{"compound": "intermetallic Ta5Al", "space_group": "Cmmm", "method": "WC", "electronic density of states near the Fermi level (within about 0.2 eV) [states/eV per atom]": 0.956}
{"compound": "ZrNi5", "space_group": "Cmmm", "method": "OFR2", "electronic density of states near the Fermi level (within about 0.2 eV) [states/eV per atom]": 1.019}
{"compound": "intermetallic W2Cu", "space_group": "Fmmm", "system": "at the lattice parameters of W2Ag", "method": "SCAN", "electronic density of states near the Fermi level (within about 0.2 eV) [states/eV per atom]": 0.682, "Fermi velocity averaged over the Fermi surface [10⁵ m/s]": 4.825}
{"compound": "intermetallic Rh2ZnIn", "space_group": "P4/mmm", "system": "ε_biax = +1% in the (110) plane", "method": "SCAN", "electronic density of states near the Fermi level (within about 0.2 eV) [states/eV per atom]": 0.313, "Fermi velocity averaged over the Fermi surface [10⁵ m/s]": 6.482}
{"compound": "intermetallic MnNiAl", "space_group": "P4/nmm", "method": "rMS-RPBEl", "electronic density of states near the Fermi level (within about 0.2 eV) [states/eV per atom]": 0.877}
{"compound": "intermetallic YCu4Zn2", "space_group": "I4/mmm", "system": "(001) biaxial strain, ε∥ = +2.25%, ε⊥ = 0", "method": "DFT (PBEsol)", "electronic density of states near the Fermi level (within about 0.2 eV) [states/eV per atom]": 0.467, "average in-plane stress (tensile positive) [GPa]": 5.603}
{"compound": "In5N2P2As", "space_group": "R3m", "system": "+1.6% biaxial strain in the (0001) plane", "method": "rev-vdW-DF2", "electronic density of states near the Fermi level (within about 0.2 eV) [states/eV per atom]": 0.088}
{"compound": "3R-NbS2", "space_group": "R3m", "system": "+4.5% shear strain between [11-20] and [0001]", "method": "HSE06+D3(BJ)", "electronic density of states near the Fermi level (within about 0.2 eV) [states/eV per atom]": 0.701, "Fermi velocity averaged over the Fermi surface [10⁵ m/s]": 3.002, "strain energy per atom [meV/atom]": 2.007, "σ_shear [GPa]": 0.784}
{"compound": "Hf4Si2CN", "space_group": "P-3m1", "method": "HSE06 hybrid DFT", "electronic density of states near the Fermi level (within about 0.2 eV) [states/eV per atom]": 0.292}
{"compound": "Mg2Cu3P (magnesium copper phosphide)", "space_group": "R-3m", "system": "at the lattice parameters of Mg2Cu3As", "method": "r2SCAN+D3(BJ)-ATM", "electronic density of states near the Fermi level (within about 0.2 eV) [states/eV per atom]": 0.254}
{"compound": "intermetallic TiAu", "space_group": "P4/mmm", "method": "r2SCAN meta-GGA", "electronic density of states near the Fermi level (within about 0.2 eV) [states/eV per atom]": 1.179, "Fermi velocity averaged over the Fermi surface [10⁵ m/s]": 4.431, "Drude ħω_p (rms average over x, y and z) [eV]": 6.631, "intraband plasma frequency ωp (E ∥ ab) [eV]": 6.975, "ħω_p,c [eV]": 5.882, "ρ0λ averaged over transport directions [10⁻¹⁶ Ω m²]": 5.746}
{"compound": "intermetallic LaRuZn", "space_group": "P-6m2", "method": "r2SCAN meta-GGA", "electronic density of states near the Fermi level (within about 0.2 eV) [states/eV per atom]": 0.558, "Drude ħω_p (rms average over x, y and z) [eV]": 3.130, "intraband plasma frequency ωp (E ∥ ab) [eV]": 3.546, "ρ0λ averaged over transport directions [10⁻¹⁶ Ω m²]": 21.70, "in-plane ρλ product [10⁻¹⁶ Ω m²]": 17.10}
{"compound": "Ti4AlN2S", "space_group": "P-6m2", "method": "WC", "electronic density of states near the Fermi level (within about 0.2 eV) [states/eV per atom]": 0.506}
{"compound": "PdCuSb2 (palladium copper antimonide)", "space_group": "P-3m1", "system": "at the lattice parameters of PdAuSb2", "method": "HISS", "electronic density of states near the Fermi level (within about 0.2 eV) [states/eV per atom]": 0.319, "Fermi velocity averaged over the Fermi surface [10⁵ m/s]": 8.349}
{"compound": "Sc3IrGaAl2Ge2", "space_group": "Amm2", "method": "HSE06 hybrid DFT", "electronic density of states near the Fermi level (within about 0.2 eV) [states/eV per atom]": 0.208}
{"compound": "intermetallic CaZnGa2", "space_group": "Cmcm", "method": "LDA (VWN)", "electronic density of states near the Fermi level (within about 0.2 eV) [states/eV per atom]": 0.370}
{"compound": "intermetallic YGa3", "space_group": "Pm-3m", "method": "HSE06 hybrid DFT", "electronic density of states near the Fermi level (within about 0.2 eV) [states/eV per atom]": 0.474, "Fermi velocity averaged over the Fermi surface [10⁵ m/s]": 5.565}
{"compound": "Nb4CuGaC2", "space_group": "P-6m2", "method": "r2SCAN meta-GGA", "electronic density of states near the Fermi level (within about 0.2 eV) [states/eV per atom]": 0.396}
{"compound": "TiNb2B4", "space_group": "Immm", "method": "HSE06 hybrid DFT", "electronic density of states near the Fermi level (within about 0.2 eV) [states/eV per atom]": 0.144}
{"compound": "intermetallic RuMn", "space_group": "R-3m", "system": "at the lattice parameters of NiMn", "method": "HSE06 hybrid DFT", "electronic density of states near the Fermi level (within about 0.2 eV) [states/eV per atom]": 1.025, "Fermi velocity averaged over the Fermi surface [10⁵ m/s]": 4.415}
{"compound": "intermetallic ScZr3Sn2", "space_group": "P-4m2", "method": "MS0", "electronic density of states near the Fermi level (within about 0.2 eV) [states/eV per atom]": 0.850}
{"compound": "Ra2ZnSeO6", "space_group": "Fm-3m", "system": "at the lattice parameters of Ra2ZnTeO6", "method": "DFT (PBEsol)", "electronic density of states near the Fermi level (within about 0.2 eV) [states/eV per atom]": 0.476}
{"compound": "intermetallic Hf2Au3Rh", "space_group": "P4mm", "method": "r2SCAN meta-GGA", "electronic density of states near the Fermi level (within about 0.2 eV) [states/eV per atom]": 0.423, "Drude ħω_p (rms average over x, y and z) [eV]": 3.381, "intraband plasma frequency ωp (E ∥ ab) [eV]": 3.900, "ħω_p,c [eV]": 1.966, "ρ0λ averaged over transport directions [10⁻¹⁶ Ω m²]": 19.76, "in-plane ρλ product [10⁻¹⁶ Ω m²]": 15.23}
{"compound": "PrNiO3", "space_group": "R-3c", "method": "MS1", "electronic density of states near the Fermi level (within about 0.2 eV) [states/eV per atom]": 0.977, "spin polarization ratio near the Fermi energy [%]": 100, "highest spin magnetic moment among all atomic sites [Bohr magnetons]": 1.746}
{"compound": "intermetallic CoIn4", "space_group": "Pm-3m", "method": "HSE06 hybrid DFT", "electronic density of states near the Fermi level (within about 0.2 eV) [states/eV per atom]": 0.319}
{"compound": "Zr2In", "space_group": "P63/mmc", "method": "vdW-DF-C09", "electronic density of states near the Fermi level (within about 0.2 eV) [states/eV per atom]": 1.082}
{"compound": "Hf2PdSi2", "space_group": "Immm", "method": "DFT-LDA", "electronic density of states near the Fermi level (within about 0.2 eV) [states/eV per atom]": 0.536}
{"compound": "Ir3Zn", "space_group": "Cmmm", "method": "HSE12", "electronic density of states near the Fermi level (within about 0.2 eV) [states/eV per atom]": 0.547, "Fermi velocity averaged over the Fermi surface [10⁵ m/s]": 6.290}
{"compound": "GeSi6C", "space_group": "R3m", "system": "at 5 GPa", "method": "GFN1-xTB (tight binding)", "electronic density of states near the Fermi level (within about 0.2 eV) [states/eV per atom]": 0.088}
{"compound": "L12 PtPd3", "space_group": "Pm-3m", "system": "ε_biax = -2% in the (001) plane", "method": "optB86b-vdW", "electronic density of states near the Fermi level (within about 0.2 eV) [states/eV per atom]": 1.882, "strain energy per atom [meV/atom]": 7.731, "average in-plane stress (tensile positive) [GPa]": -4.282}
{"compound": "Nb2CP2", "space_group": "C2/m", "method": "HSE06+D3(BJ)", "electronic density of states near the Fermi level (within about 0.2 eV) [states/eV per atom]": 0.217, "G_VRH [GPa]": 148.3, "Young's modulus E in the Hill approximation [GPa]": 364.0, "Poisson's ratio νH in the Hill approximation": 0.227, "polycrystalline P-wave velocity [km s⁻¹]": 8.001, "transverse elastic wave velocity in the polycrystal [km s⁻¹]": 4.755}
{"compound": "V5WC3", "space_group": "P3m1", "method": "rMS-RPBEl", "electronic density of states near the Fermi level (within about 0.2 eV) [states/eV per atom]": 0.523}